Simulation summary

Ac2TiO2N2 (space group I4/mmm) by r²SCANh => formation energy -2.5 eV per atom
In2ZrF6 (space group Pnnm) by GGA-PBE => formation energy -2.8 eV per atom
SrCo2O3 (space group Cmcm) by r²SCAN+U => formation energy -1.7 eV per atom
Fe3CoB2 (space group Fmm2) by r²SCAN => formation energy -0.2 eV per atom
NiPI7 (space group P63) by r²SCAN => formation energy -0.1 eV per atom
K2MoRe2As3 (space group Amm2) by GGA-PBE => formation energy -0.3 eV per atom
LiGdSn2 (space group Cmcm) by r²SCAN => formation energy -0.5 eV per atom
zinc-blende CuCl (space group F-43m) by r²SCAN+rVV10 => formation energy -0.6 eV per atom; vs expt.: formation enthalpy -137 kJ/mol (298 K)
Rb2PtAs2S6 (space group P-3) by r²SCAN+rVV10 => formation energy -0.7 eV per atom
(H2S)(Br2) (space group Imm2) by r²SCAN+rVV10 => formation energy -0.1 eV per atom
Pt2AgSi (space group Cmcm) by r²SCAN => formation energy -0.5 eV per atom
Zr3Sn (space group P63/mmc) by r²SCAN => formation energy -0.4 eV per atom
SrCo3Ga2 (space group P6/mmm) by r²SCAN => formation energy -0.1 eV per atom
Ca6Bi2O9 (space group P2) by r²SCAN => formation energy -2.6 eV per atom
Bi2WBr2 (space group I4/mmm) by GGA-PBE => formation energy 0.0 eV per atom
Pb4O(BO3)(PO4) (space group P21/c) by r²SCAN+rVV10 => formation energy -1.9 eV per atom